Relaxed structures from a DFT study of an ordered alloy with Ni on 1 of 16 Cu sites in Cu (Fm-3m); neutral Cu15Ni cell of symmetry Im-3m, in tension along [110]

They can include metastable forms, forms that only their symmetry keeps from distorting, and reference structures, such as a clean host or a free molecule. Many lattices were held, and may come from another functional.

The crystal with its guest (Cu15Ni), relaxed in r2SCAN with the lattice free:
{"group": "Im-3m", "cell": {"a": 7.128}, "sites": [["Cu", "6b", 0, 0, 0.5], ["Cu", "24h", 0, 0.2491, 0.2491], ["Ni", "2a", 0, 0, 0]]}

The crystal with its guest (Cu15Ni), relaxed in r2SCAN with its tensile strain held at 1% and its other strains free:
{"group": "Fmmm", "cell": {"a": 7.07, "b": 10.096, "c": 10.182}, "sites": [["Cu", "4b", 0, 0, 0.5], ["Cu", "8c", 0, 0.25, 0.25], ["Cu", "8h", 0, 0.2491, 0], ["Cu", "8i", 0, 0, 0.2491], ["Cu", "32p", 0.2491, 0.1245, 0.1245], ["Ni", "4a", 0, 0, 0]]}

The crystal with its guest (Cu15Ni), relaxed in r2SCAN with its tensile strain held at 2.5% and its other strains free:
{"group": "Fmmm", "cell": {"a": 6.98, "b": 10.118, "c": 10.333}, "sites": [["Cu", "4b", 0, 0, 0.5], ["Cu", "8c", 0, 0.25, 0.25], ["Cu", "8h", 0, 0.2491, 0], ["Cu", "8i", 0, 0, 0.249], ["Cu", "32p", 0.2491, 0.1246, 0.1244], ["Ni", "4a", 0, 0, 0]]}

The crystal with its guest (Cu15Ni), relaxed in r2SCAN with its tensile strain held at 5% and its other strains free:
{"group": "Fmmm", "cell": {"a": 6.818, "b": 10.167, "c": 10.585}, "sites": [["Cu", "4b", 0, 0, 0.5], ["Cu", "8c", 0, 0.25, 0.25], ["Cu", "8h", 0, 0.2491, 0], ["Cu", "8i", 0, 0, 0.2491], ["Cu", "32p", 0.2491, 0.1246, 0.1244], ["Ni", "4a", 0, 0, 0]]}

The crystal with its guest (Cu15Ni), relaxed in r2SCAN with its tensile strain held at 10% and its other strains free:
{"group": "Fmmm", "cell": {"a": 6.422, "b": 10.335, "c": 11.089}, "sites": [["Cu", "4b", 0, 0, 0.5], ["Cu", "8c", 0, 0.25, 0.25], ["Cu", "8h", 0, 0.2492, 0], ["Cu", "8i", 0, 0, 0.2494], ["Cu", "32p", 0.249, 0.1245, 0.1243], ["Ni", "4a", 0, 0, 0]]}

The crystal with its guest (Cu15Ni), relaxed in r2SCAN with its tensile strain held at 6.25% and its other strains free:
{"group": "Fmmm", "cell": {"a": 6.729, "b": 10.199, "c": 10.711}, "sites": [["Cu", "4b", 0, 0, 0.5], ["Cu", "8c", 0, 0.25, 0.25], ["Cu", "8h", 0, 0.2491, 0], ["Cu", "8i", 0, 0, 0.2491], ["Cu", "32p", 0.2491, 0.1246, 0.1243], ["Ni", "4a", 0, 0, 0]]}

The crystal with its guest (Cu15Ni), relaxed in r2SCAN with its tensile strain held at 8.75% and its other strains free:
{"group": "Fmmm", "cell": {"a": 6.535, "b": 10.277, "c": 10.963}, "sites": [["Cu", "4b", 0, 0, 0.5], ["Cu", "8c", 0, 0.25, 0.25], ["Cu", "8h", 0, 0.2491, 0], ["Cu", "8i", 0, 0, 0.2492], ["Cu", "32p", 0.249, 0.1246, 0.1243], ["Ni", "4a", 0, 0, 0]]}

The crystal with its guest (Cu15Ni), relaxed in r2SCAN with its tensile strain held at 7.5% and its other strains free:
{"group": "Fmmm", "cell": {"a": 6.636, "b": 10.234, "c": 10.837}, "sites": [["Cu", "4b", 0, 0, 0.5], ["Cu", "8c", 0, 0.25, 0.25], ["Cu", "8h", 0, 0.2491, 0], ["Cu", "8i", 0, 0, 0.2492], ["Cu", "32p", 0.2491, 0.1246, 0.1243], ["Ni", "4a", 0, 0, 0]]}

The crystal with its guest (Cu15Ni), relaxed in PBEsol with the lattice free:
{"group": "Im-3m", "cell": {"a": 7.109}, "sites": [["Cu", "6b", 0, 0, 0.5], ["Cu", "24h", 0, 0.2491, 0.2491], ["Ni", "2a", 0, 0, 0]]}

The crystal with its guest (Cu15Ni), relaxed in PBEsol with its tensile strain held at 1% and its other strains free:
{"group": "Fmmm", "cell": {"a": 7.052, "b": 10.066, "c": 10.154}, "sites": [["Cu", "4a", 0, 0, 0], ["Cu", "8c", 0, 0.25, 0.25], ["Cu", "8h", 0, 0.2491, 0.5], ["Cu", "8i", 0, 0, 0.2509], ["Cu", "32p", 0.2491, 0.1246, 0.3755], ["Ni", "4b", 0, 0, 0.5]]}

The crystal with its guest (Cu15Ni), relaxed in PBEsol with its tensile strain held at 2.5% and its other strains free:
{"group": "Fmmm", "cell": {"a": 6.965, "b": 10.084, "c": 10.305}, "sites": [["Cu", "4a", 0, 0, 0], ["Cu", "8c", 0, 0.25, 0.25], ["Cu", "8h", 0, 0.2491, 0.5], ["Cu", "8i", 0, 0, 0.251], ["Cu", "32p", 0.2491, 0.1246, 0.3755], ["Ni", "4b", 0, 0, 0.5]]}

The crystal with its guest (Cu15Ni), relaxed in PBEsol with its tensile strain held at 5% and its other strains free:
{"group": "Fmmm", "cell": {"a": 6.808, "b": 10.126, "c": 10.556}, "sites": [["Cu", "4a", 0, 0, 0], ["Cu", "8c", 0, 0.25, 0.25], ["Cu", "8h", 0, 0.2491, 0.5], ["Cu", "8i", 0, 0, 0.251], ["Cu", "32p", 0.2492, 0.1246, 0.3756], ["Ni", "4b", 0, 0, 0.5]]}

The crystal with its guest (Cu15Ni), relaxed in PBEsol with its tensile strain held at 10% and its other strains free:
{"group": "Fmmm", "cell": {"a": 6.426, "b": 10.275, "c": 11.059}, "sites": [["Cu", "4a", 0, 0, 0], ["Cu", "8c", 0, 0.25, 0.25], ["Cu", "8h", 0, 0.2491, 0.5], ["Cu", "8i", 0, 0, 0.2507], ["Cu", "32p", 0.2491, 0.1246, 0.3757], ["Ni", "4b", 0, 0, 0.5]]}

The crystal with its guest (Cu15Ni), relaxed in PBEsol with its tensile strain held at 6.25% and its other strains free:
{"group": "Fmmm", "cell": {"a": 6.723, "b": 10.156, "c": 10.682}, "sites": [["Cu", "4a", 0, 0, 0], ["Cu", "8c", 0, 0.25, 0.25], ["Cu", "8h", 0, 0.2491, 0.5], ["Cu", "8i", 0, 0, 0.2509], ["Cu", "32p", 0.2492, 0.1246, 0.3756], ["Ni", "4b", 0, 0, 0.5]]}

The crystal with its guest (Cu15Ni), relaxed in PBEsol with its tensile strain held at 8.75% and its other strains free:
{"group": "Fmmm", "cell": {"a": 6.537, "b": 10.223, "c": 10.933}, "sites": [["Cu", "4a", 0, 0, 0], ["Cu", "8c", 0, 0.25, 0.25], ["Cu", "8h", 0, 0.2491, 0.5], ["Cu", "8i", 0, 0, 0.2508], ["Cu", "32p", 0.2492, 0.1246, 0.3757], ["Ni", "4b", 0, 0, 0.5]]}

The crystal with its guest (Cu15Ni), relaxed in PBEsol with its tensile strain held at 7.5% and its other strains free:
{"group": "Fmmm", "cell": {"a": 6.633, "b": 10.185, "c": 10.807}, "sites": [["Cu", "4a", 0, 0, 0], ["Cu", "8c", 0, 0.25, 0.25], ["Cu", "8h", 0, 0.2491, 0.5], ["Cu", "8i", 0, 0, 0.2509], ["Cu", "32p", 0.2492, 0.1246, 0.3756], ["Ni", "4b", 0, 0, 0.5]]}

The crystal with its guest (Cu15Ni), relaxed in RPBE with the lattice free:
{"group": "Im-3m", "cell": {"a": 7.325}, "sites": [["Cu", "6b", 0, 0, 0.5], ["Cu", "24h", 0, 0.2489, 0.2489], ["Ni", "2a", 0, 0, 0]]}

The crystal with its guest (Cu15Ni), relaxed in RPBE with its tensile strain held at 1% and its other strains free:
{"group": "Fmmm", "cell": {"a": 7.27, "b": 10.368, "c": 10.462}, "sites": [["Cu", "4b", 0, 0, 0.5], ["Cu", "8c", 0, 0.25, 0.25], ["Cu", "8h", 0, 0.2489, 0], ["Cu", "8i", 0, 0, 0.2489], ["Cu", "32p", 0.2489, 0.1245, 0.1244], ["Ni", "4a", 0, 0, 0]]}

The crystal with its guest (Cu15Ni), relaxed in RPBE with its tensile strain held at 2.5% and its other strains free:
{"group": "Fmmm", "cell": {"a": 7.182, "b": 10.389, "c": 10.617}, "sites": [["Cu", "4b", 0, 0, 0.5], ["Cu", "8c", 0, 0.25, 0.25], ["Cu", "8h", 0, 0.249, 0], ["Cu", "8i", 0, 0, 0.2489], ["Cu", "32p", 0.2489, 0.1245, 0.1243], ["Ni", "4a", 0, 0, 0]]}

The crystal with its guest (Cu15Ni), relaxed in RPBE with its tensile strain held at 5% and its other strains free:
{"group": "Fmmm", "cell": {"a": 7.021, "b": 10.432, "c": 10.876}, "sites": [["Cu", "4b", 0, 0, 0.5], ["Cu", "8c", 0, 0.25, 0.25], ["Cu", "8h", 0, 0.249, 0], ["Cu", "8i", 0, 0, 0.2489], ["Cu", "32p", 0.2489, 0.1245, 0.1242], ["Ni", "4a", 0, 0, 0]]}

The crystal with its guest (Cu15Ni), relaxed in RPBE with its tensile strain held at 10% and its other strains free:
{"group": "Fmmm", "cell": {"a": 6.639, "b": 10.576, "c": 11.394}, "sites": [["Cu", "4b", 0, 0, 0.5], ["Cu", "8c", 0, 0.25, 0.25], ["Cu", "8h", 0, 0.2491, 0], ["Cu", "8i", 0, 0, 0.2493], ["Cu", "32p", 0.2487, 0.1244, 0.1241], ["Ni", "4a", 0, 0, 0]]}

The crystal with its guest (Cu15Ni), relaxed in RPBE with its tensile strain held at 6.25% and its other strains free:
{"group": "Fmmm", "cell": {"a": 6.935, "b": 10.459, "c": 11.006}, "sites": [["Cu", "4b", 0, 0, 0.5], ["Cu", "8c", 0, 0.25, 0.25], ["Cu", "8h", 0, 0.249, 0], ["Cu", "8i", 0, 0, 0.2489], ["Cu", "32p", 0.2489, 0.1245, 0.1242], ["Ni", "4a", 0, 0, 0]]}

The crystal with its guest (Cu15Ni), relaxed in RPBE with its tensile strain held at 8.75% and its other strains free:
{"group": "Fmmm", "cell": {"a": 6.745, "b": 10.528, "c": 11.265}, "sites": [["Cu", "4b", 0, 0, 0.5], ["Cu", "8c", 0, 0.25, 0.25], ["Cu", "8h", 0, 0.249, 0], ["Cu", "8i", 0, 0, 0.2492], ["Cu", "32p", 0.2488, 0.1245, 0.1241], ["Ni", "4a", 0, 0, 0]]}

The crystal with its guest (Cu15Ni), relaxed in RPBE with its tensile strain held at 7.5% and its other strains free:
{"group": "Fmmm", "cell": {"a": 6.847, "b": 10.489, "c": 11.135}, "sites": [["Cu", "4b", 0, 0, 0.5], ["Cu", "8c", 0, 0.25, 0.25], ["Cu", "8h", 0, 0.2489, 0], ["Cu", "8i", 0, 0, 0.249], ["Cu", "32p", 0.2489, 0.1245, 0.1242], ["Ni", "4a", 0, 0, 0]]}

The crystal with its guest (Cu15Ni), relaxed in RPBE with its tensile strain held at 6.88% and its other strains free:
{"group": "Fmmm", "cell": {"a": 6.888, "b": 10.473, "c": 11.071}, "sites": [["Cu", "4b", 0, 0, 0.5], ["Cu", "8c", 0, 0.25, 0.25], ["Cu", "8h", 0, 0.249, 0], ["Cu", "8i", 0, 0, 0.249], ["Cu", "32p", 0.2489, 0.1245, 0.1242], ["Ni", "4a", 0, 0, 0]]}
